Calculated properties

| compound | case | functional | remark | result |
|---|---|---|---|---|
| α-cristobalite SiO2(101) with 4.9 single silanols per nm² | reaction O-H* + Cu(hfac)2 → O-Cu(hfac)* + Hhfac (first ligand exchange), 1.63 nm² cell | r2SCAN+rVV10 | crowded by its periodic images; the saddle may be that of another motion | zero-point vibrational contribution to the activation energy out of the adsorbed precursor state 0.01 eV; change in the transition-state energy on including ZPE, versus separated reactants 0.01 eV |
| clean (101̄0) surface of AlN | reaction N2H4(g) → NH2* + NH2* (dissociative adsorption; NH2 goes to the Al atom and NH2 to the N atom) at two bonded surface atoms (bare Al and bare N), 1.23 nm² supercell | r2SCAN+rVV10 | - | zero-point vibrational contribution to the activation energy out of the adsorbed precursor state -0.19 eV; change in the transition-state energy on including ZPE, versus separated reactants -0.11 eV; zero-point energy correction to the adsorption energy before reaction 0.08 eV |
| H-terminated Ge(111) (one H per surface Ge atom) | etch step (*Ge)SiCl3 + H2O(g) → *GeH + SiCl3(OH)(g) (H2O breaking the last Si-Ge back bond), cell area 1.25 nm² | r2SCAN+rVV10 | - | barrier ZPE correction (referenced to the adsorbed initial state) -0.03 eV; transition-state ZPVE relative to that of the separated reactants 0.00 eV; ZPE correction to the reactant adsorption energy 0.03 eV; ΔE_ZPE (separated reactants → separated products) -0.02 eV |
| Si0.5Ge0.5(100)-(2×1), with one H on each dimer atom | etch step (*Si)2(*SiH)Ge(OH) + H2O(g) + H2O(g) → (*Si)2Ge(OH)2 + *SiH2 + H2O(g) (H2O breaking the Ge-Si dimer bond, with a second H2O as the proton's relay), at the Ge that starts bonded to O at 1.81, Si at 2.40, Si at 2.41 and Si at 2.46 Å, whose 2.46 Å bond breaks, 1.22 nm² cell | r2SCAN+rVV10 | one random arrangement of the alloy; the saddle may be that of another motion | barrier ZPE correction (referenced to the adsorbed initial state) -0.05 eV; transition-state ZPVE relative to that of the separated reactants 0.15 eV |
| H-passivated diamond(111), one H on each top C atom | etch step (*C)3CH + H2O(g) → (*C)2CH(OH) + *CH (H2O breaking the C-C back bond), cell area 0.88 nm² | r2SCAN+rVV10 | - | barrier ZPE correction (referenced to the adsorbed initial state) 0.06 eV; transition-state ZPVE relative to that of the separated reactants 0.06 eV; ZPE correction to the reactant adsorption energy 0 eV; ZPE(product) − ZPE(separated reactants) 0.23 eV |
| anatase TiO₂(101) without adsorbates | reaction AlMe2(OiPr) → AlMe(OiPr)* + Me* (dissociative adsorption), cell area 1.16 nm² | r2SCAN+rVV10 | - | ZPVE correction to ΔE‡ referenced to the adsorbed reactants -0.04 eV; vibrational zero-point contribution to the saddle-point energy relative to the reactants at infinite separation 0.00 eV; zero-point energy correction to the adsorption energy before reaction 0.04 eV; ΔZPE_rxn (separated reactants → product) 0.01 eV |
| clean InAs(001)-β2(2×4) | reaction H2(g) → H* + H* (dissociative adsorption) at the two atoms of one dimer (bare As and bare As), the dimer is a top one, 2.96 nm² cell | r2SCAN+rVV10 | - | zero-point vibrational contribution to the activation energy out of the adsorbed precursor state -0.07 eV; change in the transition-state energy on including ZPE, versus separated reactants 0.00 eV; zero-point energy correction to the adsorption energy before reaction 0.07 eV; ZPE contribution to the overall reaction energy, from the separated reactants to the product 0.12 eV |
| In-adatom-stabilized clean InN(0001)-(2×2) surface | reaction Al(CH3)3(g) → Al(CH3)2* + CH3* (dissociative adsorption; Al(CH3)2 goes to the In rest atom and CH3 to the In adatom) at an adatom and the nearest rest atom (bare In and bare In), 1.30 nm² supercell | r2SCAN+rVV10 | - | zero-point vibrational contribution to the activation energy out of the adsorbed precursor state -0.03 eV; change in the transition-state energy on including ZPE, versus separated reactants -0.01 eV; zero-point energy correction to the adsorption energy before reaction 0.01 eV; ZPE contribution to the overall reaction energy, from the separated reactants to the product -0.01 eV |
| fluorinated α-Al₂O₃(0001) with 15.3 F/nm² | ligand transfer F* + B(CH3)3 → CH3* + BF(CH3)2, which hands CH3 to a top Al atom (originally bonded to 3 O and 3 F), 1.37 nm² supercell | r2SCAN+rVV10 | - | ZPE correction to Ea (from the adsorbed state) -0.03 eV; difference in zero-point vibrational energy between the transition state and the separated reactants -0.03 eV; zero-point correction to the adsorption energy before reaction 0.01 eV |
| β-Si₃N₄(101̄0) surface with 4.5 NH₂ groups and 4.5 NH groups per nm² | etch step (*N)3Si(OH) + H2O(g) + H2O(g) → (*N)2Si(OH)2 + *NH + H2O(g) (H2O breaking the Si-N back bond, with a second H2O as the proton's relay), cell area 1.32 nm² | r2SCAN+rVV10 | - | barrier ZPE correction (referenced to the adsorbed initial state) -0.11 eV; transition-state ZPVE relative to that of the separated reactants 0.09 eV; ZPE contribution to E_coads of both molecules before reaction 0.20 eV; ΔE_ZPE (separated reactants → separated products) 0.11 eV |